- KLi6BiO6 (No. 166), V_O^{0}, 28-atom supercell, referenced to the pure elements: PBEsol (remark: doubtful: two programs disagree under PBEsol) defect formation energy 3.4 eV
- Mg2Rh5NiB2 (No. 127), V_Ni^{0}, 40-atom supercell, referenced to the pure elements: PET-OMat-S (machine-learned potential) defect formation energy 0.8 eV
- BeY3CrS7 (No. 173), Cu_i^{0}, 24-atom supercell, referenced to the pure elements: r²SCAN (remark: not the ground state) defect formation energy 0.8 eV
- PtPdTeSe3 (No. 7), Pd_i^{0}, 24-atom supercell, referenced to the pure elements: r²SCAN (remark: doubtful: it includes the strain energy of another functional's geometry) defect formation energy 0.9 eV
- LuAlO3 (No. 74), Li_i^{0}, 40-atom supercell, referenced to the pure elements: optB88-vdW (remark: doubtful: it includes the strain energy of another functional's geometry) defect formation energy 4.2 eV
- La3SbO7 (No. 63), V_La^{0} (7-fold site), 44-atom supercell, referenced to the pure elements: MACE-MPA-0 (machine-learned potential) defect formation energy 11.8 eV
- LuH3 (P-3c1), neutral O interstitial, 24-atom cell, H-rich: LDA (remark: doubtful: it includes the strain energy of another functional's geometry) defect formation energy -3.6 eV
- PbCd7S8 (No. 38), V_Cd^{0} (site 3 of 4), 32-atom supercell, referenced to the pure elements: r²SCAN defect formation energy 2.9 eV
- GeSeTe (No. 5), Te_Se^{0}, 36-atom supercell, referenced to the pure elements: PBEsol defect formation energy 0.4 eV
- Sn2Si6C7Ge (No. 8), Sn_Si^{0} (site 4 of 6), 32-atom supercell, referenced to the pure elements: PBEsol defect formation energy 2.1 eV
- MoSn3S4Te4 (No. 8), Mo_Sn^{0} (3-fold site), 24-atom supercell, referenced to the pure elements: PET-OMAD-S (machine-learned potential) defect formation energy -0.7 eV
- SnGe3Se8 (No. 5), V_Ge^{0} (site 2 of 2), 36-atom supercell, referenced to the pure elements: r²SCAN defect formation energy 2.6 eV
- Zr4NbC5 (No. 166), V_Zr^{0} (site 1 of 2), 30-atom supercell, referenced to the pure elements: r²SCAN defect formation energy 8.3 eV
- HfSnSSe3 (No. 156), S_Se^{0} (site 1 of 6), 36-atom supercell, referenced to the pure elements: r2SCAN+D3(BJ)+SOC (remark: doubtful: it includes the strain energy of another functional's geometry) defect formation energy -0.2 eV
- CoNi6Sb (No. 123), V_Ni^{0} (next to 8 Ni and 4 Sb), 32-atom supercell, referenced to the pure elements: rMS-RPBEl (remark: doubtful: it includes the strain energy of another functional's geometry) defect formation energy 0.4 eV
- TiTaSn4 (No. 140), Sn_i^{0}, 24-atom supercell, referenced to the pure elements: HSE06 (remark: doubtful: it includes the strain energy of another functional's geometry) defect formation energy 2.0 eV
- Hg2ZnSeTe2 (P3m1), neutral Se-on-Hg antisite (next to 4 Te), 24-atom cell, from the pure elements: LDA defect formation energy 1.9 eV
- Zr6RhSb2 (P31m), neutral Rh interstitial, 27-atom cell, from the pure elements: r2SCAN+SOC (remark: doubtful: it includes the strain energy of another functional's geometry) defect formation energy 1.4 eV
- Pb6SnSe4Te3 (No. 8), V_Te^{0} (site 3 of 3), 42-atom supercell, referenced to the pure elements: LDA (remark: doubtful: it includes the strain energy of another functional's geometry) defect formation energy 2.3 eV
- MoSeTe (No. 186), V_Te^{0}, 24-atom supercell, referenced to the pure elements: LDA (remark: doubtful: it includes the strain energy of another functional's geometry) defect formation energy 3.0 eV
- HfTi5C3 (No. 12), V_C^{0} (site 4 of 4), 36-atom supercell, referenced to the pure elements: HSE06 (remark: doubtful: it includes the strain energy of another functional's geometry) defect formation energy 2.8 eV
- Mg2Zn3S4Se (Imm2), neutral S vacancy (site 4 of 4), 30-atom cell, from the pure elements: SOGGA11 (remark: doubtful: it includes the strain energy of another functional's geometry) defect formation energy 2.8 eV
- Pb2CdSe3 (No. 164), V_Se^{0} (next to 6 Pb), 24-atom supercell, referenced to the pure elements: r2SCAN+rVV10 (remark: doubtful: it includes the strain energy of another functional's geometry) defect formation energy 2.6 eV
- NbZn2Ga (No. 123), Ga_Nb^{0}, 32-atom supercell, referenced to the pure elements: r²SCAN defect formation energy 2.8 eV
- LaPdAuSn2 (No. 2), La_Pd^{0}, 30-atom supercell, referenced to the pure elements: r²SCAN defect formation energy 2.8 eV
- MgHf4S8 (No. 12), V_S^{0} (site 1 of 3), 26-atom supercell, referenced to the pure elements: PBEsol defect formation energy 4.1 eV
- In4AlP2Sb3 (No. 1), V_Sb^{0} (site 3 of 3), 30-atom supercell, referenced to the pure elements: r²SCAN (remark: doubtful) defect formation energy 2.5 eV
- Mg6GaO8 (No. 225), Mg_i^{0}, 30-atom supercell, referenced to the pure elements: PBEsol defect formation energy -8.0 eV
- HfCuZn (No. 187), Zn_Cu^{0}, 36-atom supercell, referenced to the pure elements: r2SCAN+SOC (remark: doubtful: it includes the strain energy of another functional's geometry) defect formation energy -0.2 eV
- Pd4GeSe8 (No. 166), H_i^{0}, 26-atom supercell, referenced to the pure elements: HSE06 (remark: doubtful: it includes the strain energy of another functional's geometry) defect formation energy 0.3 eV
- Y6Ge2BiTe3 (No. 12), Bi_Ge^{0}, 36-atom supercell, referenced to the pure elements: HSE06 (remark: doubtful: it includes the strain energy of another functional's geometry) defect formation energy 0.2 eV
- Ga6PAs4Sb (No. 6), Sb_As^{0} (site 4 of 4), 24-atom supercell, referenced to the pure elements: r²SCAN defect formation energy 0.8 eV